According to hybrid DFT (HSE06), a Si dangling bond (backed by three Si) near the interface of HfO2 on Si(001) (0.6 Å into the Si from interface 1, the upper (001) face of Si against HfO2) (remark: one site in one model) has a spin-only total magnetic moment of the supercell, charge state -1 of 0.00 μ_B, a minimum bond length at the Si atom (Si–Si bond), charge state -1 of 2.355 angstrom and a net atomic charge on the Si atom from IAO population analysis, charge state -1 of -0.35 e. At the LAK on r2SCAN geometries level, a Zn atom (bonded to 4 O; to 5 O without the defect; 2.13 Å from the defect) at an O vacancy (charge +2; the missing O was bonded to 1 In, 1 Ga and 1 Zn; nearest metals Ga at 2.0 Å, Zn at 2.1 Å, In at 2.3 Å, Ga at 2.6 Å and Ga at 3.3 Å) in amorphous InGaZnO$_{4}$ with a low mass density of 5.53 g cm⁻³ (remark: such values missed their lab check; a learned potential made the glass; includes a lasting rearrangement of the glass) shows a C_Q (e²qQ/h) of ⁶⁷Zn of 18.2 MHz.